amorphous Ta$_{2}$O$_{5}$ network, reaction Ta-O + NH3 → Ta-NH2 + H-O of one molecule with one Ta-O bond, one site chosen for a low-lying TS, d(Ta–O) = 2.04 Å, ∠Ta–O–Ta = 159°, 6 O on the attacked Ta, 2 Ta on the leaving O by transition-state theory on r2SCAN+rVV10 (remark: not checked against measurements; a learned potential made the glass; other bonds change too; rough, as the saddle's unstable mode wasn't resolved; the attacked bond doesn't fully break; a higher saddle may lie on the way; no tunnelling or back reaction) => log10(A/s⁻¹) at 25 °C (ZPE term included in A) 14.9, log10(A/s⁻¹) at 400 °C (ZPE term included in A) 13.8, log10(A/s⁻¹) at 900 °C (ZPE term included in A) 13.5